DFT results

Task: estimate the DFT-PBEsol result for ZnHg4S4Te [I-4].
Answer: lowest zone-centre optic mode frequency (negative when imaginary) 26.19 cm-1

Q: What does MEAM (force field) give for L12 Pd₃Ti (uniaxial [111] strain of +3%)?
A: The lowest zone-centre optic mode frequency (negative when imaginary) is 121.8 cm-1.

Task: estimate the DSH result for HIrS₂ [P3m1, no. 156].
Answer: theoretical electronic band gap 2.85 eV

Q: What does r2SCAN+rVV10 give for hexagonal MoP?
A: The formation energy is -0.73 eV per atom.

Q: What does DFT-HSE06 give for Pb₂SiGeC₂ [P3m1, no. 156]?
A: The cell volume per atom is 18.9 A^3/atom.

Q: What does DFT-r2SCAN give for Ga₃InSb₂As₂ [R3m, no. 160] (remark: without LO-TO splitting)?
A: The highest phonon wavenumber at q = 0 (without LO–TO splitting) is 256 cm-1.

Q: What does DFT-r2SCAN give for Ni2AuCd [P4/mmm] (-0.5% uniaxial strain along [100])?
A: The cell volume per atom is 14.2 A^3/atom.

Q: What does MS-B86bl give for Ga₂ZnSTe₃ [P1, no. 1]?
A: The hole eff. mass (directional harmonic avg.) is 0.301 m_e.

Q: What does WC give for AlCu₂BSe₄ [I4̄, no. 82]?
A: The CBM effective mass is 0.13 m_e.

Task: estimate the DFT-r2SCAN result for Al₂BAs₃ [I4̄m2, no. 119] ((001) in-plane biaxial strain of +0.75%).
Answer: unit cell dimension a 3.804 Å, c 16.50 Å, density 4.028 g/cm³, ⟨dNN⟩ 2.314 Å, minimum first-shell coordination distance d_min of As 2.216 Å and d_max from As to its first coordination shell 2.425 Å

Task: estimate the DFT-HSE06 result for SnBaRb₂I₆ [R3, no. 146].
Answer: CBM effective mass 0.67 m_e

Q: What does BEEF-vdW give for Ga₄InAsSb₄ [R3m, no. 160]?
A: The mean density of states in a window of roughly ±0.2 eV centred on EF is 0.056 states/eV per atom.

Q: What does DFT-HSE06 give for Fe₂SrO₆ [P3̄1m, no. 162] (using the SrRu₂O₆ cell parameters)?
A: The max. atomic spin moment ms is 3.190 μB.

Q: What does DFT-PBEsol give for CrPb₂SbO₆ [C2/m, no. 12]?
A: The compression modulus is 167 GPa.

Q: What does DFT-HSE06 give for ScKTe₂ [P6₃/mmc, no. 194] (using the RbScTe₂ cell parameters)?
A: The theoretical direct band gap is 2.236 eV.

Task: estimate the Tersoff (force field) result for Si3C [C2/m] (-1.5% biaxial strain in the (001) plane).
Answer: lowest zone-centre optic mode frequency (negative when imaginary) 144.3 cm-1

Q: What does DFT-HSE06 give for VLi₃Te₄ [P4̄3m, no. 215]?
A: The formation energy is -0.73 eV per atom.

Q: What does DFT-PBEsol give for ZnHgBe₂S₄ [Cm, no. 8]?
A: The formation energy is -0.71 eV per atom.

Q: What does DFT-r2SCAN give for Ni2In-type CoMnGe (uniaxial [112̄0] strain of -3%) (remark: without LO-TO splitting)?
A: The highest phonon wavenumber at q = 0 (without LO–TO splitting) is 299 cm-1.

Q: What does DFT-PBEsol give for Co3PdN [Pm-3m]?
A: The cell volume per atom is 10.5 A^3/atom.

Q: What does SCAN give for Au₂Nb [Immm, no. 71]?
A: The formation energy is -0.25 eV per atom.

Q: What does DFT-HSE06 give for CsIBr₆ [R3̄m, no. 166]?
A: The theoretical electronic band gap is 1.92 eV.

Task: estimate the DFT-PBEsol result for BaMnZnF6 [P312].
Answer: CBM effective mass 0.53 m_e

Task: estimate the PET-OMAD-S (machine-learned potential) result for GaAl2N3 [P-3m1] (+3.6% shear strain between [0001] and [1-100]).
Answer: strain energy Es 5.161 meV/atom and shear stress component 5.349 GPa

Q: What does PET-OMat-S (machine-learned potential) give for AlTa₂C [R3m, no. 160]?
A: The elastic tensor component C44 is 127.4 GPa, the Hill-averaged Poisson ratio is 0.253, the aggregate compressional wave velocity VP is 5.423 km s⁻¹, the speed of sound (shear waves, polycrystal) is 3.119 km s⁻¹ and the ΘD (elastic) is 422.6 K.
Measurements on AlTa2C (211 MAX phase, P63/mmc) find a Poisson's ratio of 0.2, a longitudinal speed of sound of 5350 m/s, or 5.35 km/s, a transverse speed of sound of 3250 m/s and a Debye temperature of 326 K (calorimetric).

Q: What does DFT-PBEsol give for B₅N₂P₂As [I4̄m2, no. 119] (external pressure of 5 GPa) (remark: without LO-TO splitting)?
A: The highest phonon wavenumber at q = 0 (without LO–TO splitting) is 935 cm-1.

Q: What does DFT-r2SCAN give for MoTaAsP [Imm2, no. 44]?
A: The density is 10.00 g/cm³, the ⟨dNN⟩ is 2.505 Å, the unit cell dimension a is 3.308 Å, the lattice parameter b is 3.372 Å, the c is 11.39 Å and the mean Mo-site bond distance (CN = 6) is 2.524 Å.

Q: What does DFT-PBEsol give for RhZr₂Ge [P2₁/m, no. 11]?
A: The ΘD (elastic) is 324.8 K.

Task: estimate the DFT-r2SCAN result for ordered Sc₀.₇₅Ga₀.₂₅N [Cmmm, no. 65] ((010) biaxial strain, ε∥ = -1.5%, ε⊥ = 0).
Answer: strain energy Es 8.805 meV/atom and ⟨σ∥⟩ (tension positive) -8.677 GPa

Q: What does DFT-PBEsol give for Mo₅Nb₂Hf [I4/mmm, no. 139]?
A: The cell volume per atom is 16.3 A^3/atom.

Q: What does HISS+SOC give for Al₂Ga₃In₃P₈ [R3m, no. 160]?
A: The theoretical electronic band gap is 2.09 eV.

Q: What does LDA (VWN) give for CaRh3GaGe [P-6m2]?
A: The mean density of states in a window of roughly ±0.2 eV centred on EF is 0.464 states/eV per atom.